W (space group Im-3m), randomly placed Ir atoms on W sites, 12.0 per 100 lattice sites / PBEsol / minimum Ir–Ir nearest-neighbor distance: 2.71 Å / shortest Ir–W distance: 2.53 Å / minimum W–W nearest-neighbor distance: 2.58 Å